Compound, Space group, System, Theory, Result
InAl2P3, No. 119, "ε_[001] = +2%, uniaxial", PET-OMat-S (machine-learned potential), "lattice thermal conductivity (κxx + κyy + κzz)/3 at 300 K 29.35 W/m·K; in-plane (⊥ c) lattice thermal conductivity at 300 K 34.48 W/m·K; isotopically pure lattice thermal conductivity κ_pure at 300 K, averaged over x, y and z 29.42 W/m·K"
Zn3S2Se, No. 31, -, PET-OMAD-S (machine-learned potential), "lattice thermal conductivity (κxx + κyy + κzz)/3 at 300 K 13.60 W/m·K; isotopically pure lattice thermal conductivity κ_pure at 300 K, averaged over x, y and z 14.23 W/m·K"
Ga6P5As, No. 115, -, PET-OMAD-S (machine-learned potential), "lattice thermal conductivity (κxx + κyy + κzz)/3 at 300 K 36.16 W/m·K; in-plane (⊥ c) lattice thermal conductivity at 300 K 39.62 W/m·K; c-axis lattice thermal conductivity at 300 K 29.25 W/m·K; isotopically pure lattice thermal conductivity κ_pure at 300 K, averaged over x, y and z 37.47 W/m·K"
AlBN2, No. 26, (100) in-plane biaxial strain of -3.6%, PET-OMat-S (machine-learned potential), "lattice thermal conductivity (κxx + κyy + κzz)/3 at 300 K 36.78 W/m·K; isotopically pure lattice thermal conductivity κ_pure at 300 K, averaged over x, y and z 37.22 W/m·K"
B1 MgTe, -, -, PET-OMat-S+D3(BJ) (machine-learned potential), "lattice thermal conductivity (κxx + κyy + κzz)/3 at 300 K 6.791 W/m·K; isotopically pure lattice thermal conductivity κ_pure at 300 K, averaged over x, y and z 6.973 W/m·K"
Cu2ZnSnSe2S2, P-421m, 2 + 2 superlattice, DFT-r2SCAN, "lattice thermal conductivity (κxx + κyy + κzz)/3 at 300 K 7.266 W/m·K; in-plane (⊥ c) lattice thermal conductivity at 300 K 7.764 W/m·K; c-axis lattice thermal conductivity at 300 K 6.270 W/m·K; isotopically pure lattice thermal conductivity κ_pure at 300 K, averaged over x, y and z 7.343 W/m·K"
MgZnO2, P-6m2, +2.4% uniaxial strain along [1-100], DFT-r2SCAN, "lattice thermal conductivity (κxx + κyy + κzz)/3 at 300 K 27.82 W/m·K; in-plane (⊥ c) lattice thermal conductivity at 300 K 24.12 W/m·K; c-axis lattice thermal conductivity at 300 K 35.23 W/m·K; isotopically pure lattice thermal conductivity κ_pure at 300 K, averaged over x, y and z 28.85 W/m·K"
Al4AsSb3, P-4m2, -1% uniaxial strain along [100], PET-MAD-S 1.6 (machine-learned potential), "lattice thermal conductivity (κxx + κyy + κzz)/3 at 300 K 32.94 W/m·K; in-plane (⊥ c) lattice thermal conductivity at 300 K 35.03 W/m·K; c-axis lattice thermal conductivity at 300 K 28.77 W/m·K; isotopically pure lattice thermal conductivity κ_pure at 300 K, averaged over x, y and z 33.64 W/m·K"
MgCdIn4O8, No. 216, -, DFT-r2SCAN, "lattice thermal conductivity (κxx + κyy + κzz)/3 at 300 K 14.00 W/m·K; isotopically pure lattice thermal conductivity κ_pure at 300 K, averaged over x, y and z 14.11 W/m·K"
Ga3B2As5, No. 160, -, PET-OMat-S (machine-learned potential), "lattice thermal conductivity (κxx + κyy + κzz)/3 at 300 K 17.09 W/m·K; in-plane (⊥ c) lattice thermal conductivity at 300 K 19.23 W/m·K; isotopically pure lattice thermal conductivity κ_pure at 300 K, averaged over x, y and z 17.45 W/m·K"
ordered Mg0.5Zn0.5Se, No. 115, -, PET-MAD-S 1.6 (machine-learned potential), "lattice thermal conductivity (κxx + κyy + κzz)/3 at 300 K 17.31 W/m·K; in-plane (⊥ c) lattice thermal conductivity at 300 K 18.32 W/m·K; c-axis lattice thermal conductivity at 300 K 15.30 W/m·K; isotopically pure lattice thermal conductivity κ_pure at 300 K, averaged over x, y and z 18.62 W/m·K"
ZrSnO4, P-421m, 2 + 2 superlattice, PET-MAD-S 1.6 (machine-learned potential), "lattice thermal conductivity (κxx + κyy + κzz)/3 at 300 K 22.47 W/m·K; in-plane (⊥ c) lattice thermal conductivity at 300 K 20.66 W/m·K; c-axis lattice thermal conductivity at 300 K 26.08 W/m·K; isotopically pure lattice thermal conductivity κ_pure at 300 K, averaged over x, y and z 23.14 W/m·K"